DFT results

r2SCAN+rVV10 gives CeYC2Cl2 (Cm, No. 8) an exfoliation energy of 13.8 meV/Å², an exfoliation energy of 30 meV/atom, a layer states at Fermi level of 0.36 per eV per atom, a layer step in vacuum level of 0.03 eV and a layer net moment of 0.93 μB per formula unit.
r2SCAN with HSE06 band edges predicts that interstitial H in defect chalcopyrite zinc gallium selenide has a transition level above valence band (+1/-1) of 1.86 eV and a transition level below conduction band (+1/-1) of 0.66 eV.
r2SCAN+rVV10 with HSE06 band edges gives a vacant Mg site in Mg4TeSe2S (P-4m2, No. 115) (Wyckoff site 2g, x = 0, y = 0.5, z = 0.15) an emission width at 300 K (electron capture at charge -1) of 0.34 eV.
DFT-r2SCAN gives a selenium divacancy in zinc selenide (ZnSe) a metastable transition level above valence band (+4/+3) of 0.32 eV, a metastable transition level above valence band (+3/+2) of -0.12 eV, a metastable transition level above valence band (+2/+1) of 1.33 eV and a metastable transition level above valence band (+1/0) of 0.72 eV.
DFT-r2SCAN gives dilute-limit Al incorporation in cementite-type Cr3C (remark: it replaces Cr; with a chemical potential of 0.0 eV for the replaced atom) a heat of solution from its element of -0.05 eV.
r2SCAN+rVV10 predicts that the (112) surface of MgZnSe2 (P-4m2) (ending in MgZnSe2 over MgZnSe2) has a surface energy of 0.58 J/m².
DFT-r2SCAN gives Ti3W(100) (Fm-3m, No. 225) (top layer 2 Ti, then TiW) a work function of 3.33 eV.
DFT-r2SCAN predicts that RuIr2(10-10) (P-3m1, No. 164) (top layer half a layer of Ru, then Ir) has an outer atoms move out from slab middle (Ru) of -0.18 Å.
r2SCAN+rVV10 with HSE06 band edges predicts that a Sn-on-Mg antisite in Cu2MgSnTe4 (I-4, No. 82) (remark: further charges may be stable) has an emission width at 300 K (electron capture at charge +2) of 0.21 eV.
DFT-r2SCAN predicts that Nb6MnRh(110) (Pm-3, No. 200) (top layer half a layer of Nb, then 2 Nb and MnRh) has a surface energy of 2.80 J/m².
DFT-r2SCAN gives V3Zn2(101) (I4/mmm, No. 139) (top layer Zn, then V) a work function of 4.16 eV.
r2SCAN+rVV10 with HSE06 band edges gives a Sn-on-Ag antisite in Ag2SnSe3 (Imm2, No. 44) (growth conditions most conducive to defect formation) a formation energy with Fermi level at valence band top (charge +3) of 1.35 eV, a formation energy with Fermi level at valence band top (charge +2) of 1.17 eV, a formation energy with Fermi level at valence band top (charge +1) of 1.01 eV and a formation energy with Fermi level at valence band top (charge 0) of 1.06 eV.